First-principles data

- In2GeTe6 (C2/c): DFT (r2SCAN) bulk modulus 12 GPa
- CNbRu (No. 129): DFT (r2SCAN) bulk modulus 288 GPa